Calculated properties

Rb3Cd2Cl7 (space group I4/mmm) by vdW-DF2 (remark: doubtful) → hole effective mass m_h* harmonically averaged over directions 2.162 m0
IO2F (space group Cc) by DD-r²SCANH → calculated bandgap energy 4.53 eV